Within r2SCAN, ZrTa2C3 in P-3m1, No. 164 is found to have a formation energy of -0.81 eV/atom.
NdCuAl3 in I4mm, No. 107 was studied in r2SCAN (remark: 4f levels left out), where its calculated electronic band gap equals 0.00 eV.
MgAl10O16 in R3m, No. 160 (temperature: 300, grain: 20, mass of: Al, mass: 69.7) was studied in Boltzmann equation in r²SCAN, with Al's mass set to 69.7, where its Tr(κph)/3 at T = 300 K from the phonon Boltzmann equation at the r2SCAN level, with one atomic species assigned a different mass equals 20.74 W/mK, its phonon thermal conductivity κph in the highest-κ direction at 300 K, from the Boltzmann equation with r2SCAN and a modified mass for one element equals 21.41 W/mK, its lowest directional κL at 300 K (r2SCAN, phonon BTE, mass of one element altered) equals 20.41 W/mK, its ratio of maximum to minimum directional lattice thermal conductivity at 300 K from the Boltzmann transport equation with r2SCAN and an altered atomic mass for one element equals 1.05, its r2SCAN BTE isotope-pure κph at T = 300 K, averaged over directions, with one element assigned a different mass equals 20.76 W/mK and its mean phonon Γ/ω at 300 K (r2SCAN BTE, atomic mass of one species altered) equals 1.14 %.
La2Mo3O12 in C2/c, No. 15 (temperature: 900, carriers: electrons, doping: 19) was studied in r²SCAN+U, where its electron drift mobility along the second-best axis at T = 900 K from AMSET equals 0.0 cm²/Vs, its polar optical phonon (POP) fraction of intrinsic electron scattering at 900 K equals 98 %, its 1/τ_POP (electrons, pure crystal, 900 K) equals 1594.6 per ps, its electron drift mobility μ computed using AMSET at a carrier density of 10¹⁹ cm⁻³ and 900 K equals 0.0 cm²/Vs, its electrical conductivity σ calculated with AMSET for 10¹⁹ cm⁻³ electron doping at 900 K equals 0.00 S/cm and its maximum n-type power factor along the best axis at 900 K (AMSET) equals 0.8 μW/(cm K²).
wolframite InNbO4 was studied in the Bethe-Salpeter equation for an X-ray absorption spectrum (on r²SCAN's bands), where its O K-edge XANES first-peak cross section (BSE) equals 2.00 Mb.
Within anisotropic Eliashberg theory in r²SCAN, Ho2Pt in Pnma, No. 62 is found to have an anisotropic Eliashberg Tc (r2SCAN) of 0.6 K.
Within r2SCAN, Mg2Pb in P-62m, No. 189 is found to have a formation energy of -0.10 eV/atom. Measurements on Mg2Pb (Fm-3m) find a formation enthalpy of -12.5 kcal/mol (298 K).
Within time-dependent r²SCAN, Ba2BiIrO6 in R-3, No. 148 is found to have a main EELS peak energy (TDDFT) of 27.1 eV.
ZrNbC2 in R-3m was studied in r2SCAN, where its lowest plasma frequency ωp along any direction equals 5.55 eV, its highest Drude plasma frequency along any direction equals 5.99 eV, its plasma frequency along the a axis equals 5.55 eV, its plasma frequency along the b axis equals 5.55 eV, its Drude plasma frequency for E ∥ c equals 5.99 eV and its r.m.s. velocity on the Fermi surface equals 7.03 10⁵ m/s.
Ta3Sn in Pm-3n was studied in r2SCAN, where its shear modulus μ equals 39 GPa and its elastic modulus (E) equals 110 GPa.
cubic GaAs was studied in r2SCAN, where its LTC in the direction of easiest heat flow at 300 K from the phonon Boltzmann equation at the r2SCAN level equals 44.31 W/mK and its lattice thermal conductivity enhancement on isotopic purification at 300 K (r2SCAN) equals 2.3 %.
MgNiP2O7 in C2, No. 5 was studied in r²SCAN+U, with HSE06's ε∞, where its highest Γ-point phonon frequency including LO–TO splitting equals 1242 1/cm.
Mg2GeSiN4 in Pc, No. 7 (gap: HSE06) was studied in the Bethe-Salpeter equation (on r²SCAN's bands, from HSE06's gap), where its first bright exciton energy (based on the HSE06 gap) equals 4.87 eV.
Within HSE06+D3, Hf3O3N2 in Cmcm, No. 63 is found to have a volume per atom of 13.7 Å³/atom.
CdSnSbP in Cc, No. 9 was studied in r²SCAN+rVV10, where its κL along a at 300 K (BTE, r2SCAN) equals 6.21 W/mK, its b-axis lattice thermal conductivity at 300 K from the Boltzmann transport equation with r2SCAN equals 5.86 W/mK, its lattice contribution to the c-axis thermal conductivity at 300 K from Boltzmann transport theory at the r2SCAN level equals 6.12 W/mK, its phonon MFP at 50% of cumulative κL at 300 K from the Boltzmann transport equation with r2SCAN equals 207.5 nm, its average lattice thermal conductivity κL at 300 K without isotope scattering (Boltzmann transport equation, r2SCAN) equals 6.27 W/mK and its Γ_4ph/Γ_total of heat-carrying phonons at 300 K (r2SCAN, BTE) equals 15.2 %.
Within r2SCAN, the (1 0 0) surface of ZrTiW4 in F-43m, No. 216 is found to have a surface energy σ of 3.24 J/m2.